## the reaction CH* → C* + H* on Si-terminated MnP-type RhSi(011) (axes b < a < c)
optB88-vdW//rev-vdW-DF2 results
remark: not checked against measurements
reaction energy at infinite separation of the adsorbed species: 0.55 eV

## scission of surface-bound Mo(C2H4)I3 into surface-bound MoI3 and C2H4 on Mo(110)
rev-vdW-DF2 results
remark: this method puts whole depositions too far uphill; a bond is so stretched that an adsorbate may be little more than its pieces
reaction energy at infinite separation of the adsorbed species: -0.29 eV